DFT results

hydroxylated wurtzite ZnO(0001), with 5.6 bridging OH per nm², (cyclopentadienyl)tris(dimethylamido)hafnium adsorbed, 1.08 nm² cell
functional: r2SCAN+rVV10
remark: a lower, reacted state exists; includes a rearrangement of the surface; the adsorbed molecule has a nearly broken bond; the polar slab has an unscreened field
shortest distance from the molecule's Hf to the surface's O: 2.20 Å
shortest distance from the molecule's N to the surface's Zn: 2.01 Å
shortest distance from the molecule's N to the surface's H: 1.87 Å
elongation of the molecule's most stretched Hf-N bond on adsorption: 22 %
net Bader charge of the adsorbed molecule: 0.05 e

wurtzite CoO(0001) with 5.7 bridging OH per nm² (a model of native cobalt oxide), Hf(NO3)4 adsorbed, slab cell with a surface area of 1.40 nm²
functional: r2SCAN+rVV10
remark: includes a rearrangement of the surface; the adsorbed molecule has a nearly broken bond
shortest distance from the molecule's Hf to the surface's O: 1.87 Å
shortest distance from the molecule's O to the surface's Co: 2.04 Å
shortest distance from the molecule's O to the surface's H: 2.18 Å
elongation of the molecule's most stretched Hf-O bond on adsorption: 48 %
net Bader charge of the adsorbed molecule: -0.53 e

amorphous RuO2 film on Ru(0001) bearing 3.8 OH/nm² (model of the native oxide on Ru), (cyclopentadienyl)trimethoxohafnium adsorbed, slab cell with a surface area of 1.57 nm²
functional: r2SCAN+rVV10
remark: includes a change of the surface's moments; includes a rearrangement of the surface; one patch of a glass that a learned potential made
shortest distance from the molecule's Hf to the surface's O: 2.17 Å
shortest distance from the molecule's O to the surface's Ru: 1.98 Å
elongation of the molecule's most stretched Hf-O bond on adsorption: 13 %
net Bader charge of the adsorbed molecule: 0.42 e

hydroxylated (0001) face of hexagonal La2O3 at an areal OH density of 10.0 nm⁻², (cyclopentadienyl)tris(dimethylamido)hafnium adsorbed, slab cell with a surface area of 1.20 nm²
functional: r2SCAN+rVV10
remark: includes a rearrangement of the surface; the slab has a lower form; the surface has many forms, and lower ones may exist
shortest distance from the molecule's Hf to the surface's O: 2.16 Å
shortest distance from the molecule's N to the surface's H: 1.77 Å
elongation of the molecule's most stretched Hf-N bond on adsorption: 8 %
net Bader charge of the adsorbed molecule: -0.05 e

(3 OH + 1 H2O) per 4 top Ga atoms on GaN(0001), HfCl4 adsorbed, slab cell with a surface area of 1.05 nm²
functional: r2SCAN+rVV10
remark: includes a surface proton's move; the polar slab has an unscreened field; the slab has a lower form
shortest distance from the molecule's Hf to the surface's O: 2.14 Å
shortest distance from the molecule's Cl to the surface's H: 1.99 Å
elongation of the molecule's most stretched Hf-Cl bond on adsorption: 16 %
net Bader charge of the adsorbed molecule: -0.07 e

bare amorphous Al2O3, tetrakis(tert-butoxo)hafnium adsorbed, 1.11 nm² cell
functional: r2SCAN+rVV10
remark: crowded by its periodic images; one patch of a glass that a learned potential made
shortest distance from the molecule's Hf to the surface's O: 2.05 Å
shortest distance from the molecule's O to the surface's Al: 1.82 Å
elongation of the molecule's most stretched Hf-O bond on adsorption: 14 %
net Bader charge of the adsorbed molecule: -0.15 e